Calculations on Zr5Ga2Sn2 [Cmce, No. 64] with DFT (r2SCAN) yield a number of electrons in occupied 5s states per Sn atom of 1.4, an occupied Sn 5s band center relative to the Fermi level of -7.61 eV, a number of electrons in occupied 5p states per Sn atom of 3.0 and an occupied Sn 5p band center relative to the Fermi level of -2.34 eV.
Calculations on Ni5Rh2Cu [I4/mmm, No. 139] with DFT (r2SCAN) yield a number of electrons in occupied 3d states per Ni atom of 8.8, an occupied Ni 3d band center relative to the Fermi level of -2.12 eV, a number of electrons in occupied 4d states per Rh atom of 8.3, an occupied Rh 4d band center relative to the Fermi level of -3.18 eV, a number of electrons in occupied 3d states per Cu atom of 9.7 and an occupied Cu 3d band center relative to the Fermi level of -2.96 eV.
With DFT (r2SCAN), we obtain for ScNi2Sb [P63/mmc, No. 194] a number of electrons in occupied 3d states per Sc atom of 1.9, an occupied Sc 3d band center relative to the Fermi level of -2.33 eV, a number of electrons in occupied 3d states per Ni atom of 8.9, an occupied Ni 3d band center relative to the Fermi level of -2.09 eV, a number of electrons in occupied 5s states per Sb atom of 1.5 and an occupied Sb 5s band center relative to the Fermi level of -10.79 eV.
Calculations on Na3Mg2P5O16 [P2/c, No. 13] with DFT (r2SCAN) yield a number of electrons in occupied 3p states per P atom of 1.1, a centroid of the occupied P 3p PDOS (E_VBM = 0) of -5.48 eV, a number of electrons in occupied 2p states per O atom of 5.1 and a centroid of the occupied O 2p PDOS (E_VBM = 0) of -2.91 eV.
Calculations on Sn(OH)Cl3·3H2O [P21/c] with r2SCAN+rVV10 yield a number of electrons in occupied 1s states per H atom of 0.4, a centroid of the occupied H 1s PDOS (E_VBM = 0) of -6.67 eV, a number of electrons in occupied 3p states per Cl atom of 5.5 and a centroid of the occupied Cl 3p PDOS (E_VBM = 0) of -1.02 eV.
Calculations on C12H9O3PSe [R3c, No. 161] with r2SCAN+rVV10 yield a number of electrons in occupied 2p states per C atom of 2.8, a centroid of the occupied C 2p PDOS (E_VBM = 0) of -4.91 eV, a number of electrons in occupied 1s states per H atom of 0.7, a centroid of the occupied H 1s PDOS (E_VBM = 0) of -6.66 eV, a number of electrons in occupied 3p states per P atom of 2.4 and a centroid of the occupied P 3p PDOS (E_VBM = 0) of -6.12 eV.
With r2SCAN+rVV10, we obtain for C14H11BrClNO [P-1, No. 2] a number of electrons in occupied 2p states per C atom of 2.8, a centroid of the occupied C 2p PDOS (E_VBM = 0) of -5.10 eV, a number of electrons in occupied 1s states per H atom of 0.7, a centroid of the occupied H 1s PDOS (E_VBM = 0) of -5.96 eV, a number of electrons in occupied 2p states per O atom of 4.6 and a centroid of the occupied O 2p PDOS (E_VBM = 0) of -5.04 eV.
With DFT (r2SCAN), we obtain for zinc titanium nitride (ZnTiN2) [P3m1, No. 156] a number of electrons in occupied 3d states per Zn atom of 9.9, a centroid of the occupied Zn 3d PDOS (E_VBM = 0) of -6.52 eV, a number of electrons in occupied 3d states per Ti atom of 2.2, a centroid of the occupied Ti 3d PDOS (E_VBM = 0) of -3.65 eV, a number of electrons in occupied 2p states per N atom of 4.4 and a centroid of the occupied N 2p PDOS (E_VBM = 0) of -3.35 eV.
With DFT (r2SCAN), we obtain for Pd4Al3 [R-3, No. 148] a number of electrons in occupied 4d states per Pd atom of 9.4, an occupied Pd 4d band center relative to the Fermi level of -3.73 eV, a number of electrons in occupied 3p states per Al atom of 2.1 and an occupied Al 3p band center relative to the Fermi level of -4.18 eV.
With r2SCAN+U, we obtain for CuZnPdO4 [Imma, No. 74] a number of electrons in occupied 3d states per Cu atom of 9.2, a centroid of the occupied Cu 3d PDOS (E_VBM = 0) of -3.34 eV, a number of electrons in occupied 3d states per Zn atom of 9.9, a centroid of the occupied Zn 3d PDOS (E_VBM = 0) of -5.21 eV, a number of electrons in occupied 4d states per Pd atom of 7.9 and a centroid of the occupied Pd 4d PDOS (E_VBM = 0) of -4.08 eV.
Calculations on Sc3Ru2PdSn3 [P-62m, No. 189] with DFT (r2SCAN) yield a number of electrons in occupied 3d states per Sc atom of 1.8, an occupied Sc 3d band center relative to the Fermi level of -1.88 eV, a number of electrons in occupied 4d states per Ru atom of 7.6, an occupied Ru 4d band center relative to the Fermi level of -1.77 eV, a number of electrons in occupied 4d states per Pd atom of 9.3 and an occupied Pd 4d band center relative to the Fermi level of -3.85 eV.
With DFT (r2SCAN), we obtain for Pb2YSbO6 [Fm-3m] a number of electrons in occupied 6s states per Pb atom of 1.9, a centroid of the occupied Pb 6s PDOS (E_VBM = 0) of -6.11 eV, a number of electrons in occupied 6p states per Pb atom of 0.9, a centroid of the occupied Pb 6p PDOS (E_VBM = 0) of -2.48 eV, a number of electrons in occupied 4d states per Y atom of 1.3 and a centroid of the occupied Y 4d PDOS (E_VBM = 0) of -3.10 eV.
With r2SCAN+rVV10, we obtain for Li2TcBr6 [R-3, No. 148] a number of electrons in occupied 4d states per Tc atom of 5.3, a centroid of the occupied Tc 4d PDOS (E_VBM = 0) of -2.66 eV, a number of electrons in occupied 4p states per Br atom of 5.4 and a centroid of the occupied Br 4p PDOS (E_VBM = 0) of -1.78 eV.
With r2SCAN+U, we obtain for CuCr2WO8 [Cmmm] a number of electrons in occupied 3d states per Cu atom of 9.1, an occupied Cu 3d band center relative to the Fermi level of -4.21 eV, a number of electrons in occupied 3d states per Cr atom of 4.0, an occupied Cr 3d band center relative to the Fermi level of -3.33 eV, a number of electrons in occupied 5d states per W atom of 2.9 and an occupied W 5d band center relative to the Fermi level of -5.51 eV.
With DFT (r2SCAN), we obtain for Ta3Ni2Pt3 [Immm] a number of electrons in occupied 5d states per Ta atom of 4.0, an occupied Ta 5d band center relative to the Fermi level of -2.94 eV, a number of electrons in occupied 3d states per Ni atom of 8.8, an occupied Ni 3d band center relative to the Fermi level of -2.09 eV, a number of electrons in occupied 5d states per Pt atom of 8.8 and an occupied Pt 5d band center relative to the Fermi level of -4.29 eV.
Calculations on Y4Bi2N [I4/mmm, No. 139] with r2SCAN+rVV10 yield a number of electrons in occupied 4d states per Y atom of 2.0, an occupied Y 4d band center relative to the Fermi level of -2.61 eV, a number of electrons in occupied 6s states per Bi atom of 1.6, an occupied Bi 6s band center relative to the Fermi level of -11.74 eV, a number of electrons in occupied 6p states per Bi atom of 3.8 and an occupied Bi 6p band center relative to the Fermi level of -3.32 eV.
Calculations on CaLa2Pd4Ge3 [P-4m2, No. 115] with DFT (r2SCAN) yield a number of electrons in occupied 4s states per Ge atom of 1.4, an occupied Ge 4s band center relative to the Fermi level of -8.75 eV, a number of electrons in occupied 4p states per Ge atom of 3.0 and an occupied Ge 4p band center relative to the Fermi level of -2.75 eV.
With DFT (r2SCAN), we obtain for La2Ir4Ga3Ge [P-4m2, No. 115] a number of electrons in occupied 4s states per Ga atom of 1.1, an occupied Ga 4s band center relative to the Fermi level of -7.10 eV, a number of electrons in occupied 4p states per Ga atom of 2.1, an occupied Ga 4p band center relative to the Fermi level of -3.38 eV, a number of electrons in occupied 4s states per Ge atom of 1.4 and an occupied Ge 4s band center relative to the Fermi level of -9.20 eV.
Calculations on Co6Ge2B [Amm2, No. 38] with DFT (r2SCAN) yield a number of electrons in occupied 2p states per B atom of 2.8 and an occupied B 2p band center relative to the Fermi level of -4.84 eV.
Calculations on Mn6Co5Rh [Immm, No. 71] with DFT (r2SCAN) yield a number of electrons in occupied 3d states per Mn atom of 5.7, an occupied Mn 3d band center relative to the Fermi level of -2.15 eV, a number of electrons in occupied 3d states per Co atom of 7.9, an occupied Co 3d band center relative to the Fermi level of -1.77 eV, a number of electrons in occupied 4d states per Rh atom of 8.4 and an occupied Rh 4d band center relative to the Fermi level of -3.03 eV.
Calculations on CsGaBr3 [P21/c, No. 14] with r2SCAN+rVV10 yield a number of electrons in occupied 5p states per Cs atom of 6.0, a centroid of the occupied Cs 5p PDOS (E_VBM = 0) of -7.29 eV, a number of electrons in occupied 4s states per Ga atom of 1.1, a centroid of the occupied Ga 4s PDOS (E_VBM = 0) of -6.16 eV, a number of electrons in occupied 4p states per Ga atom of 1.7 and a number of electrons in occupied 4p states per Br atom of 5.4.
With r2SCAN+U, we obtain for CuNiRhF6 [P42nm, No. 102] a number of electrons in occupied 2p states per F atom of 5.7 and a centroid of the occupied F 2p PDOS (E_VBM = 0) of -6.54 eV.
Calculations on Fr2HgCl2F2 [I4/mmm] with r2SCAN+rVV10 yield a number of electrons in occupied 5d states per Hg atom of 9.9, a centroid of the occupied Hg 5d PDOS (E_VBM = 0) of -4.80 eV, a number of electrons in occupied 3p states per Cl atom of 5.6, a centroid of the occupied Cl 3p PDOS (E_VBM = 0) of -1.57 eV, a number of electrons in occupied 2p states per F atom of 5.8 and a centroid of the occupied F 2p PDOS (E_VBM = 0) of -1.79 eV.
Calculations on La5MgRe3O16 [P-1, No. 2] with DFT (r2SCAN) yield a number of electrons in occupied 5d states per La atom of 1.1, a centroid of the occupied La 5d PDOS (E_VBM = 0) of -4.96 eV, a number of electrons in occupied 4f states per La atom of 0.2, a centroid of the occupied La 4f PDOS (E_VBM = 0) of -3.91 eV, a number of electrons in occupied 5d states per Re atom of 4.3 and a centroid of the occupied Re 5d PDOS (E_VBM = 0) of -5.41 eV.
Calculations on monoclinic SrBiO3 with DFT (r2SCAN) yield a number of electrons in occupied 6s states per Bi atom of 1.4, a centroid of the occupied Bi 6s PDOS (E_VBM = 0) of -8.96 eV, a number of electrons in occupied 6p states per Bi atom of 1.2, a centroid of the occupied Bi 6p PDOS (E_VBM = 0) of -4.52 eV, a number of electrons in occupied 2p states per O atom of 5.1 and a centroid of the occupied O 2p PDOS (E_VBM = 0) of -2.71 eV.
With r2SCAN+rVV10, we obtain for CsLaMnS3 [Cmcm, No. 63] a number of electrons in occupied 5p states per Cs atom of 6.0, a centroid of the occupied Cs 5p PDOS (E_VBM = 0) of -7.89 eV, a number of electrons in occupied 5d states per La atom of 1.8, a number of electrons in occupied 4f states per La atom of 0.2, a centroid of the occupied La 4f PDOS (E_VBM = 0) of -1.30 eV and a number of electrons in occupied 3d states per Mn atom of 5.4.
Calculations on UNb3O10 [Fddd] with r2SCAN+U yield a number of electrons in occupied 6d states per U atom of 1.5, a centroid of the occupied U 6d PDOS (E_VBM = 0) of -4.16 eV, a number of electrons in occupied 5f states per U atom of 2.7, a centroid of the occupied U 5f PDOS (E_VBM = 0) of -1.74 eV, a number of electrons in occupied 4d states per Nb atom of 2.4 and a centroid of the occupied Nb 4d PDOS (E_VBM = 0) of -5.17 eV.
Calculations on FePt12Al3 [P4/mmm] with DFT (r2SCAN) yield a number of electrons in occupied 3d states per Fe atom of 6.4, an occupied Fe 3d band center relative to the Fermi level of -4.13 eV, a number of electrons in occupied 5d states per Pt atom of 8.9, an occupied Pt 5d band center relative to the Fermi level of -3.64 eV, a number of electrons in occupied 3p states per Al atom of 2.1 and an occupied Al 3p band center relative to the Fermi level of -5.07 eV.
With r2SCAN+rVV10, we obtain for C17H9Cl2NO3Zn [P-1, No. 2] a number of electrons in occupied 2p states per N atom of 3.6, a centroid of the occupied N 2p PDOS (E_VBM = 0) of -4.84 eV, a number of electrons in occupied 1s states per H atom of 0.7, a centroid of the occupied H 1s PDOS (E_VBM = 0) of -5.88 eV, a number of electrons in occupied 3d states per Zn atom of 10 and a centroid of the occupied Zn 3d PDOS (E_VBM = 0) of -5.08 eV.
Calculations on LiUCl5 [C2/c, No. 15] with r2SCAN+U yield a number of electrons in occupied 6d states per U atom of 2.1, a number of electrons in occupied 5f states per U atom of 2.7, a centroid of the occupied U 5f PDOS (E_VBM = 0) of -0.82 eV, a number of electrons in occupied 3p states per Cl atom of 5.4 and a centroid of the occupied Cl 3p PDOS (E_VBM = 0) of -2.33 eV.
Calculations on HfZr6Ti2 [P6/mmm] with DFT (r2SCAN) yield a number of electrons in occupied 5d states per Hf atom of 2.8, an occupied Hf 5d band center relative to the Fermi level of -1.75 eV, a number of electrons in occupied 4d states per Zr atom of 3.3, an occupied Zr 4d band center relative to the Fermi level of -1.57 eV, a number of electrons in occupied 3d states per Ti atom of 2.6 and an occupied Ti 3d band center relative to the Fermi level of -1.34 eV.
Calculations on La2Ir4Sn3Ge [P-4m2, No. 115] with DFT (r2SCAN) yield a number of electrons in occupied 5s states per Sn atom of 1.3, an occupied Sn 5s band center relative to the Fermi level of -8.11 eV, a number of electrons in occupied 5p states per Sn atom of 2.6, an occupied Sn 5p band center relative to the Fermi level of -3.49 eV, a number of electrons in occupied 4s states per Ge atom of 1.4 and an occupied Ge 4s band center relative to the Fermi level of -8.89 eV.